Task: estimate the HSE06 on r2SCAN+rVV10 geometries result for the 180° domain wall on the (31-40) plane in wurtzite BeO (IDB* with kinks 3.5 u.c. apart, migration step = shift of the existing kinks, -2% biaxial strain ⊥ c) (remark: not checked against measurements).
Answer: wall energy 249.5 mJ/m² and domain-wall migration barrier per unit area 161.0 mJ/m²

Q: What does DFT (r2SCAN) give for a Fe-for-Ga substitution in β-gallium(III) oxide (gallium site having 6 oxygen neighbours, mean distance 2.00 Å, excess of spin-up over spin-down worth 5 μB at charge 0 and 4 μB at charge -1) (remark: one charge would lose its carrier to a band; this level is far from its measurements; such energies were too low in their lab check)?
A: The vertical absorption energy for exciting an electron from the defect at charge -1 to the conduction band is 0.62 eV.

Task: estimate the LAK on r2SCAN geometries result for Si (Fd-3m) with Bi on 0.781% of the Si sites (3.9×10²⁰ cm⁻³) (periodic array of neutral dopants, at the undoped r2SCAN lattice, no spin-orbit coupling) (remark: the same calculation in HSE06 missed its lab check).
Answer: m*_opt (undoped host, rigid bands, same electron concentration) 0.341 m_e and rigid-band unscreened plasma energy of the pristine host at equal electron density 1.25 eV

Task: estimate the DFT (r2SCAN) result for the Σ83 (119)[1-10] symmetric tilt grain boundary in rock-salt TaC.
Answer: closest C-C contact distance 1.44 Å, minimum C-Ta distance 2.06 Å and closest Ta-Ta contact distance 2.89 Å

Q: What does HSE06 ΔSCF give for a Ga atom (bonded to 5 O at 1.83 to 2.04 Å; 2.6 Å from the defect's centre; 1.0 Å into the amorphous InGaZnO4 from the interface) at interstitial H (charge +1; 0.5 Å into the amorphous HfO2 from the interface) in a stack of amorphous HfO2 on amorphous InGaZnO4 (remark: atoms' shifts narrowly missed their lab check; one small model of the interface)?
A: The core-level shift (CLS) of Ga 2p from its mean binding energy inside the pristine (defect-free) amorphous InGaZnO4 is 0.10 eV.

Task: estimate the PBE0-D3(BJ) on a saddle from the learned potential OrbMol-v2 result for MoBr4 + NH3 → MoH(NH2)Br4 (gas phase, oxidative addition) (remark: not checked against measurements; DFT didn't confirm this saddle).
Answer: transition-state electronic energy relative to the separated reactants (triplet path) 200.4 kJ/mol

Task: estimate the scalar-relativistic r2SCAN result for an isolated pair of neutral Ni and Sb atoms (lowest electronic state found, the interaction energy over the bare nuclei's repulsion) (remark: not checked against measurements).
Answer: V(r)/[Z₁Z₂e²/(4πε₀r)] at a separation of 0.7 Å 0.0225, V(r)/[Z₁Z₂e²/(4πε₀r)] at a separation of 0.8 Å 0.0157, V(r)/[Z₁Z₂e²/(4πε₀r)] at a separation of 0.9 Å 0.0111, V(r)/[Z₁Z₂e²/(4πε₀r)] at a separation of 1 Å 0.00770, V(r)/[Z₁Z₂e²/(4πε₀r)] at a separation of 1.1 Å 0.00524 and V(r)/[Z₁Z₂e²/(4πε₀r)] at a separation of 1.2 Å 0.00354

Task: estimate the harmonic transition-state theory on rev-vdW-DF2 result for the reaction Ti(CH3)(Cp)* → Ti(Cp)* + CH3* on N/Ti-terminated TiN(100) (remark: this method missed its lab check on barriers; the saddle has no imaginary mode on a rigid slab).
Answer: base-10 logarithm of the forward reaction rate constant in s⁻¹ at 200 °C -0.2, base-10 logarithm of the forward reaction rate constant in s⁻¹ at 300 °C 2.2, base-10 logarithm of the forward reaction rate constant in s⁻¹ at 400 °C 3.8 and log10 of the backward rate constant in site⁻¹ s⁻¹ at 300 °C and unit coverages 11.5

Q: What does DFT (r2SCAN) give for H_O (one H on an O site) in amorphous In-Ga-Zn oxide with In:Ga:Zn = 1:2:1 (defect charge -1, H bridging two In at 1.88 and 2.05 Å, H to nearest O 2.62 Å) (remark: a learned potential made the glass; this method's wavenumbers just missed their lab check)?
A: The harmonic ν_max of H is 1281 cm^-1 and the Bader net charge on hydrogen is -0.48 e.

Q: What does r2SCAN-D4//ωB97X-D3(BJ) give for the unimolecular decomposition of AlBr3(CO)(g) to AlBr2(CO)(g) and Br(g) (remark: not checked against measurements)?
A: The bond dissociation energy at 0 K is 4.09 eV.

Q: What does B3LYP-D4/C-PCM with no outer waters give for aqueous [V(NH3)(H2O)5]³⁺ (octahedral, triplet)?
A: The harmonic wavenumber of the highest-frequency mode is 3798 cm^-1.

Task: estimate the ωB97M-V/SMD//B3LYP-D4 result for the aqueous Si(OSiH3)2F-OSiH3 + HF reaction (Si–O cleavage, SiO2 cluster model) (1 M etchant, 3 more waters treated explicitly, associative channel) (remark: this method missed its lab check).
Answer: gas-phase electronic contribution to the activation free energy at 25 °C -11.6 kJ mol⁻¹, solvation contribution to the Gibbs free energy of activation (implicit solvent, 25 °C) -5.4 kJ mol⁻¹, zero-point vibrational energy (ZPVE) contribution to the Gibbs energy of activation at 25 °C 6.3 kJ mol⁻¹, thermal enthalpy correction to ΔG‡ (excluding ZPE) at 25 °C 2.2 kJ mol⁻¹ and entropy term (-TΔS) of the free energy barrier at 25 °C 50.6 kJ mol⁻¹

Task: estimate the ωB97M-V/SMD//B3LYP-D4 result for the aqueous-phase Ge–Ge cleavage reaction of Ge(OH)3-GeH3 (a cluster model for Ge) with HF (1 M etchant, 3 more waters treated explicitly, associative channel) (remark: this method missed its lab check).
Answer: ΔE_elec of the product complex vs. separated reactants -34.0 kJ mol⁻¹

Q: What does r2SCAN+rVV10 give for the reaction Hf(NMe2)4 → C8H23HfN4* + H* (by C-H scission; Hf(NMe2)4 = tetrakis(dimethylamido)hafnium) at a full inhibitor layer of butanethiol (bound by BuSH → C4H9S* + ½ H2; 6.1 per nm²) on Co(0001) (clean surface) (simulation cell cross-section 1.47 nm²) (remark: not checked against measurements; a surface atom is drawn up, over an unknown barrier; from a constrained structure, not a true saddle)?
A: The apparent barrier (transition state vs. separated reactants) is 4.42 eV and the activation energy from the adsorbed state is 4.94 eV.

Task: estimate the transition-state theory on optB88-vdW//r2SCAN+rVV10 result for the reaction Si-H* + TiBr4 → Si-TiBr3* + HBr on Si(100) (2×1) reconstructed surface with every dimer atom capped by one H (10 Pa gas pressure, 1.18 nm² cell) (remark: r2SCAN+rVV10 missed its lab check on sticking probabilities; with estimated vibrations).
Answer: base-10 logarithm of the per-site net rate in s⁻¹ at 150 °C, assuming no competing reactions -14.5, base-10 logarithm of the per-site net rate in s⁻¹ at 250 °C, assuming no competing reactions -11.8, base-10 logarithm of the per-site net rate in s⁻¹ at 350 °C, assuming no competing reactions -10.0 and base-10 logarithm of the per-site net rate in s⁻¹ at 450 °C, assuming no competing reactions -8.7

Task: estimate the RPBE//rev-vdW-DF2 result for the reaction CH2CHC(C)O* + O* → CHCHC(C)O* + OH* on Mo(321) (remark: not checked against measurements).
Answer: surface reaction energy ΔE, each adsorbate in its own cell 0.43 eV